[G₀W₀@r²SCAN] Ca3BiI3 (Pm-3m): Nv*K* (holes, G_0W_0) = 1.7, mh* (G0W0, lightest direction) = 0.40 m₀, hole mass mh at the G_0W_0 level (max. over directions) = 0.40 m₀, assured Fermi surface complexity factor for holes from G0W0 = 1.7, assured valence-band density of states effective mass in the G0W0 approximation = 0.58 m₀
[G₀W₀@r²SCAN] potassium metavanadate (KVO3) (Pbcm, orthorhombic): Nv*K* (holes, G_0W_0) = 2.0, mh* (G0W0, lightest direction) = 2.45 m₀, hole mass mh at the G_0W_0 level (max. over directions) = 9.27 m₀, assured Fermi surface complexity factor for holes from G0W0 = 1.0, assured valence-band density of states effective mass in the G0W0 approximation = 4.50 m₀
[G₀W₀@r²SCAN] AgZnInSe3 (Cm, monoclinic): Nv*K* (holes, G_0W_0) = 4.4, mh* (G0W0, lightest direction) = 0.26 m₀, assured Fermi surface complexity factor for holes from G0W0 = 3.4, assured valence-band density of states effective mass in the G0W0 approximation = 1.26 m₀
[G₀W₀@r²SCAN] langasite-type CNGS: Nv*K* (holes, G_0W_0) = 2.7, hole mass mh at the G_0W_0 level (max. over directions) = 11.24 m₀, assured Fermi surface complexity factor for holes from G0W0 = 2.7, assured valence-band density of states effective mass in the G0W0 approximation = 3.51 m₀